When the $\mathrm{S_{O}}$–$\mathrm{Sr_{Hf}}$ complex in monoclinic hafnium oxide (charge +1, spin 1/2, on the O site with 3 Hf at a mean 2.08 Å, about C1 symmetry, nucleus: O with 1 S at 1.66 Å, 2 Hf at 2.19 to 2.25 Å and 1 Sr at 2.46 Å, 1.66 Å from the atom with the most spin) is calculated with HSE (remark: this charge is never the stable one), the Fermi contact hyperfine coupling a$_{iso}$ of ¹⁷O is -23.7 MHz, the A$_{dip}$(¹⁷O) (A∥ = A$_{iso}$ + 2A_dip) is -24.9 MHz, the ¹⁷O C$_Q$ is -8.06 MHz, the asymmetry parameter η is 0.17, the local spin population from Voronoi analysis is 0.137 electrons and the atomic s spin population ρ$_s$ (PAW sphere) is 0.004 electrons. When Cl on O's site next to Sr on Zr's site in monoclinic ZrO2 [P21/c] (charge -2, spin 1/2, on the O site with 3 Zr at a mean 2.09 Å, about C1 symmetry, nucleus: O with 4 Zr at 2.14 to 2.30 Å, 3.75 Å from the atom with the most spin) is calculated with HSE, the Fermi contact hyperfine coupling a$_{iso}$ of ¹⁷O is -0.78 MHz, the A$_{dip}$(¹⁷O) (A∥ = A$_{iso}$ + 2A_dip) is -2.21 MHz, the ¹⁷O C$_Q$ is -0.47 MHz, the asymmetry parameter η is 0.55, the local spin population from Voronoi analysis is 0.022 electrons and the integrated p spin density inside the atomic PAW sphere is 0.008 electrons. We ran HSE on the $\mathrm{Be_{Ga}}$–$\mathrm{In_{Ga}}$ complex in β-gallium oxide (charge 0, spin 1/2, on the Ga site with 4 O at a mean 1.84 Å and the Ga site with 6 O at a mean 2.00 Å, about C1 symmetry, nucleus: O with 3 Ga at 1.83 to 1.95 Å, 2.96 Å from the atom with the most spin) and found that its Fermi contact hyperfine coupling a$_{iso}$ of ¹⁷O is -3.35 MHz, its A$_{dip}$(¹⁷O) (A∥ = A$_{iso}$ + 2A_dip) is -3.22 MHz, its ¹⁷O C$_Q$ is 5.20 MHz, its asymmetry parameter η is 0.40, its local spin population from Voronoi analysis is 0.016 electrons and its atomic s spin population ρ$_s$ (PAW sphere) is 0.001 electrons. We ran HSE on the $\mathrm{Ca_{Al}}$–$\mathrm{H_{i}}$ complex in α-alumina (charge +2, spin 1, about C1 symmetry, nucleus: O with 4 Al at 1.87 to 2.19 Å and 1 O at 2.15 Å, with the most spin) and found that its Fermi contact hyperfine coupling a$_{iso}$ of ¹⁷O is -28.5 MHz, its A$_{dip}$(¹⁷O) (A∥ = A$_{iso}$ + 2A_dip) is -43.2 MHz, its ¹⁷O C$_Q$ is -9.13 MHz, its asymmetry parameter η is 0.36, its local spin population from Voronoi analysis is 0.528 electrons and its atomic s spin population ρ$_s$ (PAW sphere) is 0.011 electrons. We ran PBEsol on HSE06 geometries on the $\mathrm{N_{O}}$–$\mathrm{H_{i}}$ complex in magnesium oxide [Fm$\bar{3}$m, cubic] (charge +1, spin 1/2, about Cs symmetry, nucleus: O with 6 Mg at 2.10 to 2.12 Å, 2.96 Å from the atom with the most spin, mean of 2 alike) and found that its Fermi contact hyperfine coupling a$_{iso}$ of ¹⁷O is -0.41 MHz, its A$_{dip}$(¹⁷O) (A∥ = A$_{iso}$ + 2A_dip) is -3.32 MHz, its ¹⁷O C$_Q$ is 0.36 MHz and its local spin population from Voronoi analysis is 0.020 electrons. When the $\mathrm{S_{O}}$–$\mathrm{H_{i}}$ complex in low quartz (silica) (charge 0, spin 1/2, about C1 symmetry, nucleus: O with 2 Si at 1.61 Å, 2.45 Å from the atom with the most spin) is calculated with PBEsol on HSE06 geometries (remark: this charge is never the stable one), the Fermi contact hyperfine coupling a$_{iso}$ of ¹⁷O is -4.81 MHz, the A$_{dip}$(¹⁷O) (A∥ = A$_{iso}$ + 2A_dip) is -2.32 MHz, the ¹⁷O C$_Q$ is -5.32 MHz and the local spin population from Voronoi analysis is 0.013 electrons.